Relaxed structures from a DFT study of As on In's site near the interface of HfO2 on In-terminated InAs(001)

They can include metastable forms and reference structures, such as a clean host or a free molecule. Learned potentials proposed many of the starting structures, and made any amorphous part.

A periodic cell (As41H2Hf42In47O95, charge -1, net moment 1 μB), relaxed in r2SCAN:
227
Lattice="12.2171 0 0 0 12.2171 0 -0.5656 0.4822 28.2393" pbc="T T T"
O 0.923 0.644 -0.001
In 12.141 2.617 0.321
In 5.929 3.276 0.268
In 8.617 6.896 0.424
In 9.268 11.913 0.447
In 2.868 0.058 0.78
In 2.541 6.792 0.902
As 1.333 4.456 1.634
As 10.684 8.051 1.574
As 7.427 4.896 1.745
As 7.368 10.77 1.796
As 4.592 1.638 1.937
As 10.344 1.607 1.867
As 4.549 8.076 1.901
As 1.309 10.664 2.094
As 0.31 6.644 2.678
In 2.902 3.143 3.302
In 9.014 9.255 3.289
In 11.991 0.134 3.388
In 9.01 3.408 3.374
In 5.899 6.331 3.358
In 6.047 0.132 3.454
In 2.974 9.334 3.604
As 10.697 4.956 4.673
As 4.348 4.761 4.838
As 1.328 1.688 4.876
As 7.519 1.772 4.89
As 1.3 7.716 4.859
As 7.497 7.777 4.891
As 10.436 10.833 4.891
As 4.499 10.914 5.037
In 11.955 3.292 6.283
In 9.044 6.161 6.316
In 2.84 0.192 6.434
In 8.971 0.179 6.428
In 5.896 3.245 6.37
In 2.807 6.213 6.417
In 11.988 9.277 6.369
In 6 9.296 6.463
As 4.356 1.745 7.936
As 10.554 1.693 7.893
As 7.419 4.777 7.899
As 4.382 7.765 7.903
As 10.472 7.752 7.91
As 1.353 10.783 7.895
As 1.265 4.731 7.959
As 7.497 10.841 8.002
In 8.995 3.241 9.341
In 5.87 0.163 9.405
In -0.181 12.312 9.389
In 2.826 3.255 9.475
In 5.896 6.281 9.46
In 12.012 6.32 9.493
In 2.886 9.283 9.458
In 9.015 9.252 9.505
As 7.457 1.716 10.821
As 1.278 1.667 10.924
As 4.311 4.834 11.018
As 10.413 4.798 10.965
As 7.415 7.773 11.048
As 10.658 10.705 10.991
As 4.425 10.804 10.974
As 1.337 7.832 11.065
In 8.95 12.258 12.187
In 5.993 3.308 12.323
In 11.923 3.2 12.388
In 2.832 12.35 12.38
In 8.927 6.271 12.611
In 5.962 9.346 12.61
In 2.795 6.328 12.657
In -0.015 9.358 12.777
As 4.5 1.673 13.677
As 10.221 1.689 13.736
As 7.732 10.8 13.948
As 1.237 4.59 14.032
As 7.34 4.693 14.141
As 10.573 7.662 14.18
As 4.294 7.959 14.185
As 1.516 11.068 14.251
In 6.008 12.357 15.121
In 3.088 3.164 15.239
In 11.818 0.435 15.315
In 8.523 2.724 15.501
In 11.517 5.55 15.521
In 5.597 6.103 15.495
In 9.407 9.433 15.732
In 3.231 9.731 15.947
O 11.063 10.801 16.038
O 10.068 4.142 16.133
O 3.913 4.915 16.059
O 5.155 10.816 16.225
O 6.688 1.703 16.445
O 2.723 1.706 16.613
O -0.147 2.012 16.782
H 8.189 9.322 16.948
O 9.424 1.7 17.187
O 1.563 9.259 17.307
O 5.609 6.348 17.649
O 10.885 8.36 17.569
O 11.782 5.377 17.691
O 8.423 6.544 17.655
Hf -0.27 10.12 17.733
Hf 10.704 3.231 17.829
O 4.125 9.059 17.812
Hf 1.448 1.698 18.025
Hf 3.857 5.305 18.067
Hf 5.675 10.372 18.181
Hf 5.835 1.828 18.275
O 4.69 3.374 18.292
O 0.78 11.949 18.28
O 2.269 3.93 18.543
Hf 10.229 6.727 18.503
O 7.524 11.408 18.525
O 4.902 12.298 18.488
O 10.113 10.9 18.61
O 2.284 6.553 18.692
Hf 9.075 0.502 18.802
Hf 7.069 6.816 19
O 6.901 8.894 19.005
Hf 2.569 8.685 19.082
O 0.104 3.098 19.202
O 9.744 4.604 19.151
O 7.55 2.041 19.267
Hf 0.756 5.169 19.443
O 10.024 2.132 19.645
O 2.598 1.306 19.673
O 0.456 9.618 19.669
Hf 8.632 9.967 19.724
O 2.891 10.606 19.739
O 9.016 7.788 19.86
O 4.351 5.128 20.04
O 11.75 6.873 19.971
O 7.225 5.084 20.07
Hf 3.461 3.233 20.229
O 4.33 7.926 20.185
O 5.324 10.465 20.242
Hf 8.46 3.516 20.323
O 5.043 1.912 20.416
Hf 1.212 11.502 20.402
Hf 4.229 12.141 20.454
O 11.728 12.537 20.569
O 8.994 11.86 20.738
O 2.131 4.921 20.986
Hf 11.53 2.39 21.106
O 1.832 7.872 21.111
O 10.215 9.545 21.231
Hf -0.067 8.425 21.273
O -0.301 4.552 21.39
Hf 3.453 6.52 21.412
O 6.872 7.317 21.472
Hf 5.605 8.916 21.501
O 7.663 9.78 21.694
O 1.228 2.534 21.812
O 2.639 12.176 21.816
O 5.801 12.361 21.888
O 6.968 3.301 22.024
O 9.714 3.252 21.987
O 8.872 5.865 22.038
Hf 8.869 7.969 22.018
Hf 10.562 11.524 22.082
O 0.395 10.455 22.155
O 3.725 2.935 22.269
Hf 6.897 5.317 22.339
O 4.989 5.618 22.493
Hf 5.503 1.975 22.587
O 10.851 7.453 22.646
O 11.165 1.184 22.701
Hf 10.553 5.11 22.818
O 4.219 8.064 22.78
Hf 1.408 4.484 22.887
Hf 2.317 1.467 23.213
O 5.57 10.119 23.232
Hf 7.14 11.422 23.16
O 2.726 5.895 23.311
O 9.024 12.265 23.402
O 0.076 5.642 23.841
Hf 9.805 1.967 23.97
O 8.599 8.078 23.973
O 10.83 10.623 24.023
O 4.088 1.057 24.065
O 6.696 1.079 24.072
O 11.074 3.525 24.134
O 1.005 0.416 24.303
O 1.861 3.164 24.31
O 6.821 5.379 24.34
Hf 4.544 6.147 24.421
Hf 0.715 10.579 24.364
Hf 4.258 9.255 24.567
O 9.821 5.765 24.674
O 0.386 8.575 24.677
O 2.735 10.579 24.709
Hf 10.594 7.836 24.814
O 8.356 3.061 24.857
O 7.749 10.556 24.959
O 5.766 7.831 25.06
O 3.203 7.638 25.288
O 4.131 4.528 25.378
O 10.626 0.969 25.498
Hf 9.611 11.229 25.64
Hf 11.564 4.809 25.741
Hf 7.475 8.604 25.728
Hf 6.988 1.852 25.939
Hf 8.26 4.889 25.905
O 9.708 9.156 26.035
Hf 3.905 12.257 25.982
Hf 1.356 7.368 26.121
O 5.045 10.437 26.05
Hf 0.351 1.019 26.237
O 1.369 5.331 26.189
Hf 2.548 3.674 26.283
O 11.528 6.826 26.265
O 0.181 11.13 26.277
O 2.428 1.455 26.423
O 8.209 0.525 26.63
O 0.237 3.107 26.574
O 8.095 6.782 26.613
O 5.277 1.25 26.673
O 9.985 4.361 26.937
O 6.903 3.656 26.971
H 2.707 6.755 27.571
O 10.069 11.235 27.647
O 0.978 8.583 27.664
O 6.924 8.922 27.662
O 3.481 11.488 27.833
O 3.432 4.025 27.952
In -0.419 10.106 28.169
In 5.171 10.117 28.221

A periodic cell (As41H2Hf42In47O95), relaxed in r2SCAN:
227
Lattice="12.2171 0 0 0 12.2171 0 -0.5656 0.4822 28.2393" pbc="T T T"
O 0.854 0.697 0.017
In 11.999 2.717 0.227
In 5.865 3.273 0.212
In 8.569 6.913 0.415
In 9.284 11.869 0.473
In 2.842 0.113 0.738
In 2.66 6.662 0.839
As 1.131 4.651 1.701
As 7.34 4.899 1.711
As 10.701 7.816 1.69
As 7.377 10.728 1.815
As 10.333 1.605 1.856
As 4.539 1.687 1.94
As 4.496 8.094 1.921
As 1.325 10.689 2.084
As 11.066 5.417 2.343
In 2.883 3.253 3.322
In 8.797 3.272 3.303
In 5.846 6.32 3.349
In 9.04 9.218 3.333
In 5.967 0.089 3.427
In 11.96 0.119 3.363
In 2.829 9.223 3.656
As 10.511 4.791 4.705
As 1.138 7.532 4.701
As 1.346 1.679 4.806
As 7.425 1.691 4.916
As 4.32 4.816 4.888
As 7.43 7.807 4.867
As 10.473 10.806 4.905
As 4.419 10.86 4.983
In -0.108 3.275 6.309
In 9.006 6.332 6.345
In -0.078 9.227 6.286
In 2.858 0.199 6.411
In 8.987 0.158 6.415
In 5.872 3.261 6.375
In 2.759 6.384 6.375
In 5.963 9.34 6.464
As 10.559 1.732 7.84
As 4.349 1.753 7.933
As 1.313 4.801 7.949
As 7.453 4.79 7.855
As 4.394 7.792 7.919
As 10.536 7.818 7.892
As 1.361 10.809 7.876
As 7.496 10.854 7.994
In 9.009 3.26 9.331
In 5.871 0.175 9.404
In 5.916 6.29 9.443
In -0.18 12.335 9.359
In 2.825 3.272 9.472
In 11.999 6.322 9.494
In 2.891 9.316 9.457
In 9.024 9.266 9.494
As 7.465 1.735 10.803
As 1.275 1.679 10.909
As 4.325 4.846 11.001
As 10.413 4.805 10.967
As 1.338 7.845 11.047
As 7.428 7.781 11.034
As 10.662 10.73 10.971
As 4.432 10.822 10.978
In 8.95 12.271 12.18
In 5.997 3.318 12.319
In 11.926 3.203 12.388
In 2.829 12.364 12.377
In 2.8 6.343 12.642
In 8.926 6.282 12.616
In 5.968 9.351 12.604
In -0.012 9.369 12.764
As 4.503 1.681 13.671
As 10.222 1.695 13.735
As 7.737 10.807 13.941
As 1.246 4.598 14.022
As 7.341 4.7 14.141
As 10.581 7.669 14.175
As 4.3 7.964 14.181
As 1.516 11.075 14.245
In 6.007 12.359 15.118
In 3.091 3.168 15.238
In 11.816 0.435 15.312
In 8.523 2.73 15.501
In 11.524 5.55 15.518
In 5.593 6.104 15.498
In 9.41 9.435 15.728
In 3.232 9.732 15.947
O 11.067 10.801 16.041
O 10.076 4.142 16.132
O 3.913 4.914 16.071
O 5.155 10.818 16.226
O 6.685 1.703 16.446
O 2.731 1.713 16.617
O -0.144 2.006 16.787
H 8.186 9.321 16.939
O 9.423 1.702 17.187
O 1.566 9.26 17.311
O 10.887 8.358 17.573
O 11.786 5.373 17.694
O 5.611 6.345 17.655
O 8.425 6.539 17.659
Hf -0.269 10.118 17.734
Hf 10.708 3.228 17.829
O 4.127 9.058 17.814
Hf 1.454 1.698 18.027
Hf 3.863 5.301 18.077
Hf 5.677 10.37 18.18
Hf 5.837 1.823 18.276
O 4.694 3.371 18.31
O 0.785 11.947 18.289
Hf 10.231 6.722 18.501
O 7.526 11.404 18.525
O 4.902 12.294 18.496
O 2.274 3.924 18.556
O 10.114 10.897 18.611
O 2.287 6.547 18.7
Hf 9.077 0.499 18.798
Hf 7.072 6.812 19.003
O 6.903 8.89 19.005
Hf 2.573 8.682 19.083
O 0.105 3.092 19.207
O 9.743 4.597 19.155
O 7.55 2.034 19.27
Hf 0.76 5.163 19.444
O 10.026 2.126 19.647
O 2.595 1.296 19.683
O 0.457 9.62 19.676
Hf 8.633 9.966 19.723
O 2.895 10.598 19.753
O 9.018 7.782 19.864
O 11.749 6.867 19.975
O 4.354 5.126 20.057
O 7.225 5.077 20.082
Hf 3.467 3.228 20.237
O 4.33 7.92 20.189
O 5.332 10.463 20.247
Hf 8.461 3.507 20.324
O 5.044 1.904 20.429
Hf 1.216 11.504 20.399
Hf 4.232 12.135 20.462
O 11.722 12.527 20.575
O 8.994 11.854 20.739
O 2.131 4.919 20.996
Hf 11.53 2.378 21.107
O 1.83 7.864 21.118
O 10.215 9.542 21.237
Hf -0.068 8.418 21.268
O -0.303 4.543 21.392
Hf 3.452 6.519 21.42
O 6.869 7.311 21.472
Hf 5.604 8.913 21.502
O 7.666 9.774 21.7
O 1.228 2.53 21.819
O 2.64 12.172 21.828
O 5.799 12.355 21.907
O 9.714 3.236 21.993
O 6.966 3.293 22.036
O 8.869 5.858 22.044
Hf 8.868 7.964 22.012
Hf 10.559 11.517 22.083
O 0.392 10.457 22.171
O 3.727 2.929 22.283
Hf 6.894 5.311 22.333
O 4.99 5.625 22.52
Hf 5.504 1.971 22.602
O 11.184 1.171 22.715
O 10.848 7.451 22.651
Hf 10.55 5.099 22.811
O 4.206 8.072 22.781
Hf 1.406 4.474 22.887
Hf 2.316 1.461 23.215
O 5.579 10.11 23.242
Hf 7.145 11.414 23.162
O 2.723 5.885 23.328
O 9.023 12.269 23.397
O 0.072 5.645 23.833
Hf 9.821 1.948 23.978
O 8.592 8.06 23.973
O 10.822 10.622 24.048
O 4.077 1.059 24.094
O 6.69 1.065 24.099
O 11.086 3.516 24.129
O 1.016 0.422 24.336
O 1.869 3.162 24.32
O 6.85 5.349 24.349
Hf 4.522 6.144 24.439
Hf 0.713 10.588 24.357
Hf 4.252 9.258 24.561
O 9.819 5.744 24.684
O 0.38 8.585 24.701
O 2.727 10.574 24.714
Hf 10.586 7.828 24.807
O 8.377 3.027 24.894
O 7.759 10.544 24.964
O 5.754 7.817 25.058
O 3.191 7.646 25.289
O 4.138 4.536 25.436
O 10.621 0.95 25.527
Hf 11.576 4.816 25.716
Hf 7.469 8.587 25.713
Hf 9.611 11.196 25.675
Hf 8.241 4.878 25.892
Hf 7.007 1.819 25.962
O 9.692 9.126 26.041
Hf 3.908 12.26 25.994
Hf 1.345 7.374 26.116
O 5.035 10.446 26.053
O 1.368 5.344 26.171
Hf 0.339 1.022 26.264
Hf 2.529 3.674 26.293
O 11.523 6.823 26.26
O 0.196 11.126 26.305
O 2.423 1.453 26.492
O 0.258 3.126 26.566
O 8.076 6.763 26.618
O 8.223 0.48 26.664
O 5.278 1.257 26.697
O 6.892 3.643 26.97
O 10.02 4.332 26.96
H 2.794 6.702 27.506
O 6.903 8.924 27.648
O 0.984 8.5 27.736
O 10.066 11.12 27.708
O 3.479 11.494 27.852
O 3.33 4.075 28.007
In -0.337 10.111 28.182
In 5.156 10.116 28.222

A periodic cell (As41H2Hf42In47O95), relaxed in r2SCAN:
227
Lattice="12.2171 0 0 0 12.2171 0 -0.5656 0.4822 28.2393" pbc="T T T"
O 0.86 0.708 0.025
In 11.984 2.729 0.246
In 5.896 3.268 0.231
In 8.582 6.846 0.43
In 9.311 11.913 0.455
In 2.854 0.116 0.722
In 2.807 6.678 0.755
As 10.674 8.014 1.591
As 1.269 4.653 1.663
As 7.394 4.864 1.746
As 7.383 10.789 1.793
As 10.34 1.628 1.887
As 4.549 1.676 1.935
As 4.591 8.097 1.916
As 1.327 10.692 2.051
As 0.499 6.908 2.522
In 2.866 3.2 3.307
In 8.986 9.261 3.315
In 5.995 0.128 3.437
In 12.006 0.143 3.359
In 8.97 3.395 3.404
In 5.915 6.331 3.37
In 2.926 9.308 3.574
As 10.677 4.95 4.647
As 4.358 4.76 4.835
As 1.236 7.655 4.834
As 1.31 1.708 4.858
As 7.476 1.744 4.887
As 7.494 7.77 4.909
As 10.428 10.857 4.864
As 4.456 10.885 5.011
In 11.91 3.287 6.271
In 9.039 6.134 6.316
In 2.821 0.193 6.41
In 8.945 0.169 6.426
In 5.88 3.224 6.382
In 2.793 6.154 6.419
In 11.92 9.272 6.356
In 5.97 9.29 6.457
As 4.332 1.729 7.932
As 10.528 1.682 7.884
As 7.403 4.765 7.895
As 10.45 7.733 7.911
As 4.341 7.757 7.879
As 1.333 10.762 7.853
As 1.229 4.709 7.956
As 7.473 10.829 7.992
In 8.977 3.232 9.346
In 5.866 6.271 9.446
In 2.86 9.279 9.449
In 12.016 12.29 9.369
In 5.854 12.371 9.405
In 2.803 3.239 9.476
In 12 6.315 9.5
In 8.991 9.241 9.504
As 7.441 1.705 10.82
As 1.256 1.645 10.91
As 4.291 4.823 11.01
As 10.4 4.789 10.962
As 7.388 7.76 11.036
As 10.64 10.694 10.981
As 4.406 10.794 10.963
As 1.323 7.828 11.063
In 8.936 12.248 12.188
In 5.978 3.302 12.321
In 11.91 3.185 12.384
In 2.817 12.34 12.377
In 8.908 6.263 12.607
In 5.946 9.338 12.606
In 2.783 6.322 12.656
In -0.031 9.354 12.778
As 4.486 1.665 13.672
As 10.21 1.678 13.737
As 7.721 10.785 13.947
As 1.228 4.579 14.024
As 7.329 4.683 14.138
As 10.557 7.654 14.175
As 4.283 7.952 14.185
As 1.505 11.061 14.25
In 6.002 12.354 15.117
In 3.084 3.162 15.239
In 11.811 0.431 15.318
In 8.52 2.721 15.504
In 11.512 5.544 15.517
In 5.59 6.098 15.493
In 9.408 9.422 15.743
In 3.23 9.73 15.95
O 11.06 10.798 16.046
O 10.066 4.137 16.136
O 3.908 4.91 16.066
O 5.15 10.816 16.229
O 6.686 1.699 16.444
O 2.73 1.708 16.619
O -0.146 2.008 16.787
H 8.184 9.328 16.954
O 9.424 1.698 17.193
O 1.566 9.26 17.315
O 10.885 8.361 17.573
O 11.783 5.375 17.693
O 5.614 6.343 17.651
O 8.428 6.544 17.66
Hf -0.267 10.121 17.738
Hf 10.706 3.228 17.832
O 4.129 9.059 17.817
Hf 1.452 1.699 18.027
Hf 3.863 5.301 18.072
Hf 5.679 10.372 18.181
Hf 5.839 1.826 18.275
O 4.694 3.372 18.303
O 0.784 11.948 18.286
Hf 10.234 6.725 18.505
O 7.53 11.404 18.532
O 4.906 12.297 18.494
O 2.274 3.926 18.553
O 10.119 10.901 18.622
O 2.289 6.55 18.698
Hf 9.079 0.501 18.807
Hf 7.072 6.812 19.002
O 6.902 8.89 19.014
Hf 2.576 8.684 19.086
O 0.106 3.097 19.208
O 9.746 4.601 19.158
O 7.552 2.039 19.272
Hf 0.763 5.169 19.443
O 2.593 1.297 19.683
O 10.027 2.13 19.652
O 0.46 9.623 19.678
Hf 8.637 9.966 19.728
O 2.897 10.602 19.753
O 9.023 7.787 19.866
O 11.756 6.875 19.975
O 4.356 5.126 20.05
O 7.23 5.08 20.082
Hf 3.465 3.232 20.235
O 4.337 7.921 20.186
O 5.333 10.468 20.245
Hf 8.466 3.51 20.327
O 5.043 1.91 20.426
Hf 1.22 11.511 20.4
Hf 4.235 12.14 20.46
O 11.726 12.535 20.574
O 8.993 11.858 20.752
O 2.135 4.924 20.992
Hf 11.537 2.387 21.108
O 1.839 7.871 21.119
O 10.222 9.545 21.244
Hf -0.059 8.425 21.273
O -0.295 4.551 21.395
Hf 3.461 6.521 21.417
O 6.878 7.312 21.473
Hf 5.615 8.915 21.495
O 7.672 9.774 21.698
O 1.234 2.537 21.819
O 2.646 12.179 21.829
O 5.808 12.363 21.898
O 9.723 3.245 21.998
O 6.975 3.296 22.033
O 8.878 5.861 22.047
Hf 8.874 7.966 22.017
Hf 10.57 11.523 22.086
O 0.401 10.467 22.167
O 3.729 2.938 22.281
Hf 6.902 5.315 22.33
O 4.997 5.618 22.511
Hf 5.507 1.978 22.595
O 11.189 1.179 22.713
O 10.854 7.451 22.65
Hf 10.561 5.11 22.816
O 4.234 8.067 22.779
Hf 1.416 4.481 22.889
Hf 2.323 1.47 23.216
O 5.585 10.123 23.228
Hf 7.154 11.423 23.152
O 2.733 5.892 23.322
O 9.035 12.272 23.416
O 0.087 5.654 23.84
Hf 9.829 1.965 23.975
O 8.602 8.07 23.979
O 10.842 10.636 24.045
O 4.086 1.07 24.091
O 6.698 1.075 24.086
O 11.097 3.528 24.137
O 1.024 0.435 24.338
O 1.873 3.17 24.326
O 6.851 5.367 24.348
Hf 4.544 6.156 24.428
Hf 0.731 10.604 24.359
Hf 4.277 9.269 24.558
O 9.829 5.754 24.686
O 0.387 8.593 24.669
O 2.75 10.588 24.714
Hf 10.593 7.842 24.805
O 8.38 3.045 24.881
O 7.758 10.551 24.96
O 5.772 7.833 25.07
O 3.207 7.659 25.253
O 4.143 4.549 25.42
O 10.633 0.972 25.523
Hf 11.587 4.828 25.725
Hf 7.487 8.602 25.732
Hf 9.613 11.223 25.652
Hf 7.002 1.839 25.947
Hf 8.251 4.886 25.886
O 9.709 9.149 26.04
Hf 3.913 12.264 25.992
Hf 1.36 7.387 26.071
O 5.061 10.453 26.054
O 1.381 5.354 26.183
Hf 0.343 1.031 26.275
Hf 2.545 3.686 26.293
O 11.535 6.84 26.256
O 0.221 11.135 26.302
O 2.429 1.459 26.497
O 8.219 0.508 26.649
O 0.264 3.145 26.594
O 8.1 6.768 26.62
O 5.28 1.269 26.69
O 6.902 3.657 26.967
O 10.025 4.346 26.967
H 2.9 6.734 27.415
O 1.053 8.526 27.672
O 6.944 8.911 27.677
O 10.088 11.191 27.667
O 3.499 11.495 27.848
O 3.374 4.079 27.994
In -0.359 10.081 28.152
In 5.198 10.138 28.217

A periodic cell (As41H2Hf42In47O95, charge +1, net moment 1 μB), relaxed in r2SCAN:
227
Lattice="12.2171 0 0 0 12.2171 0 -0.5656 0.4822 28.2393" pbc="T T T"
O 0.822 0.717 0.022
In 11.939 2.735 0.2
In 5.864 3.25 0.176
In 8.594 6.878 0.411
In 9.281 11.879 0.447
In 2.844 0.142 0.677
In 2.71 6.589 0.794
As 7.337 4.899 1.688
As 10.668 7.934 1.652
As 1.153 4.664 1.76
As 7.353 10.774 1.79
As 10.351 1.596 1.864
As 4.551 1.677 1.916
As 4.537 8.041 1.868
As 1.309 10.714 2.021
In 8.851 3.322 3.218
As 11.95 6.226 3.238
In 2.898 3.235 3.267
In 9.002 9.273 3.273
In 5.975 0.118 3.427
In 11.998 0.13 3.373
In 5.886 6.331 3.366
In 2.89 9.283 3.483
As 1.364 1.695 4.805
As 4.348 4.776 4.846
As 10.523 4.774 4.757
As 1.244 7.649 4.837
As 7.471 1.75 4.877
As 7.47 7.816 4.86
As 10.429 10.844 4.865
As 4.422 10.846 4.971
In 12.084 3.218 6.34
In 2.85 0.184 6.398
In 8.958 0.177 6.412
In 5.882 3.24 6.373
In 2.818 6.21 6.434
In 8.981 6.297 6.366
In 11.968 9.295 6.351
In 5.965 9.317 6.451
As 4.345 1.734 7.919
As 10.538 1.7 7.869
As 7.428 4.774 7.874
As 4.373 7.779 7.897
As 10.495 7.777 7.924
As 1.353 10.784 7.859
As 1.272 4.752 7.978
As 7.479 10.847 7.98
In 8.997 3.25 9.35
In 5.862 0.164 9.408
In 12.027 12.304 9.373
In 2.83 3.239 9.486
In 5.892 6.281 9.453
In 11.999 6.319 9.531
In 2.875 9.294 9.46
In 8.994 9.267 9.51
As 7.454 1.719 10.809
As 1.266 1.656 10.91
As 4.311 4.833 11.006
As 10.404 4.795 10.976
As 7.406 7.772 11.038
As 10.649 10.711 10.98
As 4.418 10.807 10.969
As 1.335 7.84 11.063
In 8.936 12.256 12.191
In 5.988 3.306 12.325
In 11.92 3.187 12.394
In 2.824 12.348 12.384
In 8.911 6.274 12.623
In 5.958 9.349 12.614
In 2.792 6.328 12.659
In -0.023 9.362 12.785
As 4.497 1.668 13.672
As 10.212 1.685 13.735
As 1.241 4.58 14.024
As 7.736 10.786 13.951
As 7.333 4.69 14.141
As 10.572 7.655 14.178
As 4.29 7.957 14.182
As 1.507 11.069 14.251
In 6.009 12.349 15.118
In 3.095 3.161 15.244
In 11.805 0.433 15.32
In 8.518 2.722 15.506
In 11.52 5.538 15.518
In 5.59 6.102 15.498
In 9.425 9.402 15.768
In 3.228 9.729 15.952
O 11.065 10.796 16.044
O 10.069 4.135 16.132
O 3.909 4.913 16.067
O 5.149 10.813 16.225
O 6.684 1.7 16.441
O 2.732 1.706 16.619
O -0.145 2.006 16.785
H 8.162 9.325 16.939
O 9.423 1.694 17.189
O 1.563 9.257 17.313
O 10.872 8.363 17.565
O 11.782 5.373 17.691
O 5.611 6.343 17.653
O 8.424 6.542 17.656
Hf -0.265 10.123 17.74
Hf 10.705 3.225 17.831
O 4.125 9.056 17.816
Hf 1.452 1.698 18.027
Hf 3.861 5.3 18.076
Hf 5.677 10.369 18.179
Hf 5.835 1.823 18.272
O 4.692 3.37 18.306
O 0.781 11.946 18.286
Hf 10.229 6.721 18.501
O 7.525 11.402 18.53
O 4.902 12.293 18.493
O 2.272 3.922 18.555
O 10.113 10.897 18.619
O 2.285 6.545 18.701
Hf 9.075 0.498 18.804
Hf 7.07 6.811 19
O 6.9 8.887 19.011
Hf 2.572 8.68 19.085
O 0.103 3.091 19.207
O 9.74 4.598 19.154
O 7.548 2.035 19.268
Hf 0.76 5.164 19.442
O 10.023 2.127 19.649
O 2.588 1.292 19.685
O 0.456 9.62 19.678
Hf 8.632 9.964 19.726
O 2.893 10.597 19.753
O 9.018 7.781 19.866
O 11.749 6.87 19.972
O 4.353 5.124 20.056
O 7.225 5.078 20.084
Hf 3.464 3.229 20.235
O 4.328 7.917 20.189
O 5.33 10.463 20.245
Hf 8.461 3.506 20.323
O 5.04 1.906 20.426
Hf 1.217 11.507 20.401
Hf 4.231 12.134 20.457
O 11.719 12.527 20.573
O 8.986 11.854 20.752
O 2.13 4.918 20.997
Hf 11.531 2.379 21.106
O 1.83 7.863 21.121
O 10.215 9.541 21.242
Hf -0.067 8.417 21.267
O -0.302 4.544 21.392
Hf 3.451 6.517 21.421
O 6.869 7.309 21.472
Hf 5.604 8.911 21.496
O 7.665 9.77 21.699
O 1.226 2.532 21.823
O 2.642 12.172 21.831
O 5.799 12.357 21.899
O 9.715 3.235 21.997
O 6.967 3.293 22.032
O 8.869 5.857 22.048
Hf 8.867 7.962 22.013
Hf 10.562 11.516 22.083
O 0.396 10.461 22.171
O 3.724 2.929 22.282
Hf 6.891 5.313 22.322
O 4.988 5.619 22.523
Hf 5.504 1.974 22.592
O 11.186 1.169 22.715
O 10.848 7.449 22.651
Hf 10.553 5.102 22.808
O 4.214 8.068 22.783
Hf 1.408 4.473 22.889
Hf 7.148 11.414 23.142
Hf 2.317 1.463 23.213
O 5.58 10.115 23.233
O 2.724 5.884 23.332
O 9.03 12.262 23.419
O 0.076 5.649 23.834
Hf 9.823 1.957 23.969
O 8.596 8.062 23.978
O 10.834 10.623 24.047
O 4.076 1.065 24.1
O 6.691 1.069 24.085
O 11.093 3.519 24.132
O 1.023 0.431 24.347
O 1.871 3.163 24.329
O 6.851 5.356 24.347
Hf 4.524 6.149 24.439
Hf 0.724 10.597 24.353
Hf 4.261 9.262 24.554
O 9.822 5.744 24.685
O 0.384 8.594 24.697
O 2.739 10.583 24.716
Hf 10.587 7.837 24.803
O 8.38 3.034 24.888
O 7.753 10.541 24.955
O 5.758 7.823 25.066
O 3.195 7.654 25.282
O 10.621 0.962 25.526
O 4.14 4.546 25.45
Hf 9.602 11.207 25.646
Hf 11.582 4.825 25.711
Hf 7.474 8.594 25.716
Hf 6.998 1.827 25.942
Hf 8.236 4.886 25.869
O 9.701 9.139 26.042
O 5.053 10.456 26.044
Hf 3.912 12.262 25.987
Hf 1.347 7.383 26.1
O 1.37 5.354 26.174
Hf 0.326 1.021 26.269
Hf 2.526 3.68 26.295
O 11.524 6.831 26.255
O 0.214 11.129 26.308
O 2.419 1.448 26.529
O 8.211 0.492 26.649
O 0.264 3.145 26.586
O 8.092 6.766 26.616
O 5.27 1.279 26.696
O 6.893 3.651 26.96
O 10.027 4.336 26.97
H 2.842 6.691 27.46
O 1.002 8.479 27.743
O 6.925 8.914 27.665
O 10.068 11.152 27.68
O 3.492 11.486 27.847
O 3.323 4.083 28.017
In -0.369 10.073 28.145
In 5.174 10.121 28.2
